{"compound": "α-cristobalite SiO2(101) surface with 4.9 single silanols/nm²", "system": "etch step (*O)2SnF2 + HF(g) + H2O(g) → (*O)SnF3···*OH + H2O(g) (HF adding across the Sn-O back bond, with H2O as the proton's relay; once the site has reacted with 1 HF; Sn in place of the reacting Si atom; the site also has a dative bond to *OH), periodic slab with a lateral area of 1.63 nm²", "method": "RPBE//r2SCAN+rVV10", "remark": "r2SCAN+rVV10 missed its lab check on barriers; a barrierless path may exist; a higher saddle may lie on the way; the product is barely a minimum; the saddle covers only a later part of the step; the saddle covers only part of the step", "reverse barrier (from the adsorbed products) [eV]": 0.05}
{"compound": "bare Si(111)-(2×2) surface with adatoms", "system": "reaction SnH4(g) → SnH3* + H* (dissociative adsorption; SnH3 goes to the Si adatom and H to the Si rest atom) at an adatom and the nearest rest atom (bare Si and bare Si), 1.54 nm² slab cell", "method": "r2SCAN+rVV10", "remark": "this method missed its lab check on barriers; a barrierless path may exist; a lower path may exist; other bonds change too; the product isn't quite the equation's", "reverse barrier [eV]": 1.05}